We ran r2SCAN+SOC on electrons in anti-Ruddlesden–Popper Ba4As2O (I4/mmm, #139) (remark: The undoped crystal's own electrons and holes change the coefficient by 10 μV/K or more up to 10¹⁸ per cm³ at 900 K, and the second set's often at heavier doping and lower temperature too. Those values hang on the gap, and on giving electrons and holes the same relaxation time. r2SCAN usually makes a gap too narrow. HSE06 gives these bands a gap of 1.13 eV) and found that its largest ratio of power factor to scattering time at 900 K is 17 ×10¹⁰ W/(m K² s).